Computed values

* N2 on Ru(0001) with 1.3 hfac nm⁻² preadsorbed, 1.59 nm² cell, hfac: hexafluoroacetylacetonate: optB88-vdW//rev-vdW-DF2 (remark: the same calculation in rev-vdW-DF2 missed its lab check on clean surfaces; the clean surface's cell may differ in width) change in adsorption energy relative to the clean surface (positive = weaker binding) -0.07 eV